Q: What does r²SCAN+rVV10 give for the band of the antisymmetric Si-Cl stretch of Cl bonded to Si (one mode per cell) at the reacting site after the step SiH2Cl2(g) → SiHCl2* + H* (at two bonded surface atoms (bare Ge and bare Ge)) on Si(110) slab with H atoms on the remaining surface sites (cell area 1.3 nm²) (remark: the product may have lower forms)?
A: The average length of the bonds undergoing the stretching vibration is 2.055 Å and the bond-projected interatomic force constant in Cartesian coordinates is 14.4 eV/Å².

Q: What does r²SCAN on HSE06 geometries give for Ga on Hf's site in HfZrO4 [Pc] (polar orthorhombic phase, Hf and Zr in alternate (001) planes, charge 0, spin 1/2, about C1 symmetry, nucleus: Zr with 7 O at 2.01 to 2.36 Å, 2.36 Å from the atom with the most spin) (remark: a lower, rearranged state exists; the isotropic part is numerically unsure by about 3 MHz; the isotropic part lacks core polarization; in a test radical the isotropic part was over 25% off the all-electron value)?
A: The ⁹¹Zr Fermi contact term A_iso is 5.39 MHz.

Task: estimate the transition-state theory on rev-vdW-DF2//r²SCAN+rVV10 result for the reaction OctPO3H2 → C8H18O3P* + H* (by C-H scission; OctPO3H2 = octylphosphonic acid) on Mo(110) (clean surface) (1.54 nm² supercell, gas pressure 10 Pa) (remark: this method missed its lab check on sticking probabilities; crowded by its periodic images; with estimated vibrations).
Answer: lg(r_net / s⁻¹) per site, competing pathways excluded, T = 150 °C 4.3, lg(r_net / s⁻¹) per site, competing pathways excluded, T = 250 °C 4.2, lg(r_net / s⁻¹) per site, competing pathways excluded, T = 350 °C 4.2 and lg(r_net / s⁻¹) per site, competing pathways excluded, T = 450 °C 4.1

Q: What does rev-vdW-DF2//r²SCAN+rVV10 give for the reaction O-H* + InMe3 → O-InMe2* + CH4 (first ligand exchange) on SiO₂ (amorphous, OH coverage 4.1 nm⁻²) (1.45 nm² supercell) (remark: r2SCAN+rVV10 missed its lab check on barriers; one patch of a glass that a learned potential made)?
A: The E_a (from the adsorbed state) is 0.13 eV, the barrier height measured from the separated reactants is -0.55 eV and the reverse activation barrier E_a,r with respect to the adsorbed products is 1.38 eV.

Q: What does DFT-PBEsol give for an α-In2Se3-type monolayer of Ga2Se3 at the transition state of uniform reversal with its dipole opposite to the polar form's (the polar form is taken with its fourfold metal below and sixfold above, in an applied vertical field D/ε0, positive upward, atoms held fixed) (remark: not checked against measurements)?
A: The total energy referenced to the polar configuration, both at 2 V/nm is 63.52 meV per 5-atom cell.

Task: estimate the B2GP-PLYP-D3(BJ)//ωB97X-D3(BJ) result for gaseous CuF (name: copper monofluoride) (remark: the double hybrid and the other functionals disagree).
Answer: ionization energy without geometry relaxation 11.10 eV

Task: estimate the DFT-r2SCAN result for the point defect Si_{La} in C-type La₂O₃ (at the 24d position, 6 × O at ⟨d⟩ = 2.45 Å) (remark: this charge state isn't settled).
Answer: Bader charge on Si for defect charge state q = +1 3.27 e and Bader charge on Si for defect charge state q = -1 1.78 e

Q: What does PBEsol ΔSCF on r²SCAN+rVV10 geometries give for a surface Ge atom (bonded to 3 Ge, and to B of the adsorbate; 0.3 Å below the adsorbate-free surface's top heavy atom) beside reacted B2H6 (rearranged) on bare Ge(100) in the p(2×2) buckled-dimer reconstruction (0.78 nm⁻² coverage) (remark: its lab check passed, but had no case like this; a 3p hole stands in for the 3d one; other products may be lower)?
A: The Ge 3d5/2 binding energy (referenced to the vacuum level of the adsorbate-free surface, calibrated to one measured line) is 33.63 eV and the Ge 3d5/2 CLS relative to the substrate component is -0.19 eV.

Task: estimate the ωB97M-V/C-PCM//B3LYP-D4 result for the aqueous-phase reaction between H₃PO₄ and SiH(OH)(SiH₃)₂ giving P(O)(OH)₂(OSiH(SiH₃)₂) and H₂O (in pure water, 1 M undissociated molecules, continuum solvation only) (remark: checked against only a few measurements).
Answer: reaction free energy at 25 °C 4.3 kJ/mol

Task: estimate the r²SCAN + Boltzmann transport result for hcp Ru(11-20) surface covered by a thin RuO₂ layer quenched from the melt (41 atoms/nm² layer, averaged over 2 samples, 80 Å² surface cell) (remark: this method missed its lab check; a learned potential made the layer).
Answer: surface diffuseness 1 − p (0 = fully specular) 0.771, Δρ·d per surface, thick-film limit, averaged over current directions 5.94 μΩ cm nm, resistivity increase due to surface scattering times film thickness, per surface, for thick films carrying current along [0001] 3.45 μΩ cm nm and resistivity increase due to surface scattering times film thickness, per surface, for thick films carrying current along [1-100] 8.43 μΩ cm nm

Task: estimate the r²SCAN-D4//ωB97X-D3(BJ) result for the gas-phase dissociative electron attachment e⁻ + SnMeF → SnMe + F⁻ (remark: not checked against measurements).
Answer: thermochemical onset at 0 K 1.82 eV

Q: What does transition-state theory on rev-vdW-DF2//r²SCAN+rVV10 give for the reaction Mo(PhEt)2 → C16H19Mo* + H* (by C-H scission; Mo(PhEt)2 = bis(ethylbenzene)molybdenum) at a full inhibitor layer of acetic acid (bound by AcOH → C2H3O2* + ½ H2; 7.4 per nm²), less one molecule per cell, on W(110) (clean surface) (1.48 nm² supercell, gas pressure 10 Pa) (remark: not checked against measurements; an unconfirmed saddle; with estimated vibrations)?
A: The Arrhenius activation energy of the reaction from the adsorbed state at 250 °C is 1.83 eV, the log10 of the rate constant from the adsorbed state in s⁻¹ at 250 °C is -6.0, the log k_b (base 10, backward reaction, s⁻¹) at 250 °C is 9.2 and the log10 of the reactive sticking probability at 250 °C is -20.6.